First-principles data

| Crystal | System | Functional | Result |
|---|---|---|---|
| gaseous InF2⁺ | singlet, cation of: indium difluoride | ωB97X-D3(BJ) | Hirshfeld charge on the In atom 1.39 e; Hirshfeld charge on each F atom -0.20 e |
| gaseous In(OEt)3 | name: triethoxoindium | ωB97X-D3(BJ) | Hirshfeld charge on the In atom 0.77 e; Hirshfeld charge on each ethoxo ligand -0.26 e |
| gaseous InMe2F⁺ | doublet, cation of: fluorodimethylindium | ωB97X-D3(BJ) | Hirshfeld charge on the In atom 0.94 e; least positive Hirshfeld charge on one methyl ligand 0.09 e; most positive Hirshfeld charge on one methyl ligand 0.26 e; Hirshfeld charge on the F atom -0.28 e; Hirshfeld spin population on the In atom 0.13; lowest Hirshfeld spin population on one methyl ligand 0.10 |
| gaseous InMe(dmp) | name: (3-dimethylaminopropyl)(methyl)indium | ωB97X-D3(BJ) | Hirshfeld charge on the In atom 0.24 e; Hirshfeld charge on the methyl ligand -0.23 e; Hirshfeld charge on the 3-dimethylaminopropyl ligand -0.01 e; Hirshfeld spin population on the In atom 0.71; Hirshfeld spin population on the methyl ligand 0.12; Hirshfeld spin population on the 3-dimethylaminopropyl ligand 0.17 |
| gaseous InMe(nBu) | name: butyl(methyl)indium | ωB97X-D3(BJ) | Hirshfeld charge on the In atom 0.32 e; Hirshfeld charge on the methyl ligand -0.20 e; Hirshfeld charge on the butyl ligand -0.13 e; Hirshfeld spin population on the In atom 0.70; Hirshfeld spin population on the methyl ligand 0.13; Hirshfeld spin population on the butyl ligand 0.17 |
| gaseous InCpMe2⁺ | doublet, cation of: (cyclopentadienyl)dimethylindium | ωB97X-D3(BJ) | Hirshfeld charge on the In atom 0.72 e; Hirshfeld charge on the cyclopentadienyl ligand 0.37 e; Hirshfeld charge on each methyl ligand -0.04 e; Hirshfeld spin population on the In atom 0.02; Hirshfeld spin population on the cyclopentadienyl ligand 0.93; Hirshfeld spin population on each methyl ligand 0.04 |
| gaseous In(SH)3 | name: tris(sulfanyl)indium | ωB97X-D3(BJ) | Hirshfeld charge on the In atom 0.50 e; Hirshfeld charge on each sulfanyl ligand -0.17 e |
| gaseous In(CF3) | name: (trifluoromethyl)indium | ωB97X-D3(BJ) | Hirshfeld charge on the In atom 0.38 e; Hirshfeld charge on the trifluoromethyl ligand -0.38 e |